First-principles data

With DFT (LDA), we obtain for Al6MoO12 (R-3) (remark: doubtful) a conduction-band effective mass of 5.94 m_e.

With DFT (r2SCAN), we obtain for Co2NiAl (P4/mmm) (remark: without LO-TO splitting) a highest-frequency Γ mode without LO–TO splitting of 354 cm-1.